GGA-PBEsol gives trigonal RbNaCO3 [P3m1, trigonal] (-1% uniaxial strain along [0001]) a calculated VBM–CBM gap of 2.99 eV.
DFT-LDA gives VSn2Se6 [P-3m1] (remark: doubtful: it includes the strain energy of another functional's geometry) a heat of formation of -0.41 eV per atom.